Task: estimate the RPBE//rev-vdW-DF2 result for the surface reaction Al(CH3)2BrCl* + TiBr3* → Ti(CH3)Br3* + Al(CH3)BrCl* on the Al-terminated γ-TiAl(110) surface (remark: this method puts whole depositions too far uphill; may include the slab's own magnetism).
Answer: reaction energy relative to isolated adsorbed species, without coadsorbate interactions -0.15 eV

Task: estimate the HSE06 result for wurtzite-structure GaN with 33.3% of its cation sites occupied by Er (zero stress, one Ga32Er16N48 special quasirandom structure (SQS)) (remark: the same calculation in r2SCAN+rVV10 missed its lab check).
Answer: ε∞ perpendicular to c 5.54 and ε∞ (E ∥ c) 5.63